{"formula": "lithium", "sg": "Fm-3m", "xc": "PBEsol", "B_0 [GPa]": 14, "experiment": "Li (Im-3m): bulk modulus 11.43 GPa (295 K, average of several measurements)"}
{"formula": "cubic perovskite rubidium copper trifluoride", "xc": "PBEsol", "B_0 [GPa]": 83}
{"formula": "CsCl-type TiFe", "xc": "PBEsol", "B_0 [GPa]": 211}
{"formula": "TaNbRu5Pt", "sg": "Pmm2", "xc": "PET-OMat-S (machine-learned potential)", "B_0 [GPa]": 256}
{"formula": "manganese metagermanate", "sg": "R3c", "xc": "rigid-ion Morse (force field)", "remark": "doubtful", "B_0 [GPa]": 211}
{"formula": "ordered Ba0.5Ca0.5CdSi", "sg": "Pmm2", "xc": "PET-MAD-S 1.6 (machine-learned potential)", "B_0 [GPa]": 45}
{"formula": "ordered Sn0.25Ge0.25Si0.5O2", "sg": "Pmmm", "xc": "MACE-MPA-0 (machine-learned potential)", "B_0 [GPa]": 221}
{"formula": "B1 indium nitride", "xc": "PBE", "B_0 [GPa]": 159, "experiment": "bulk modulus 163 GPa (rock-salt, high-pressure phase, zero-pressure value, energy-dispersive XRD)"}